Computed values

With rev-vdW-DF2, we obtain for Ru(acac)2(CO)2 adsorbed on Al-terminated RuAl(100) precovered with 1.9 CH3CH(CH2)CH3 per nm² (1.61 nm² cell, acac: acetylacetonate) a d(O_ads–Al_surf), shortest of 1.81 Å, a d(C_ads–Al_surf), shortest of 2.12 Å, a max. Ru-C bond length (adsorbate) of 2.34 Å, a longest intra-adsorbate C-C bond length of 1.52 Å, a max. Ru-O bond length (adsorbate) of 2.30 Å and a max. C-O bond length (adsorbate) of 1.46 Å.